DFT (PBEsol) gives orthorhombic ordered In0.4Al0.6P0.6As0.4 (010) in Imm2, #44 (8.1 Å thick) an ionization energy of 5.18 eV.
hybrid DFT (HSE06) predicts that orthorhombic In2VO5 (001) in Cmcm, #63 (5.1 Å thick) has an ionization energy of 4.41 eV.
rVV10 predicts that an isolated sheet of monoclinic Ca2HgBr6 in C2/m, #12 (3L) has an ionization energy of 7.20 eV.
DFT (r2SCAN) predicts that tetragonal AgBGeO4 (100) in I-4, #82 (9.7 Å thick) has an ionization energy of 5.48 eV.
TASK gives pyrite-type SiN2 (001) (6.7 Å thick) an ionization energy of 5.81 eV.
r2SCAN-L predicts that an isolated sheet of monoclinic ordered PtS1.5Se0.5 in Cm, #8 (1 layer thick) (remark: doubtful) has an ionization energy of 6.39 eV.
DFT (PBEsol) predicts that trigonal NaLiZnTe2 (11-20) in P3m1, #156 (11.0 Å thick) has an ionization energy of 4.88 eV.
sX-LDA predicts that the (001) surface of K2NiF4 in I4/mmm (13.0 Å film) (remark: not the ground state) has an ionization energy of 7.90 eV.